Calculated properties

With SCAN, we obtain for ZrCoGe2 in P4/nmm an energy of formation of -0.60 eV/atom.

Calculations on La2NiZn3 in Pmm2 with r2SCAN yield a volume of 21.9 Å³/atom.

With MACE-MPA-0 (machine-learned potential), we obtain for Fe3Ir2PdNi6 in Pmm2 a bulk modulus of 214 GPa.

With PET-OMAD-S (machine-learned potential), we obtain for La3Pt3Bi4 in I-43d ((001) biaxial strain, ε = +1%) a volume of 26.1 Å³/atom.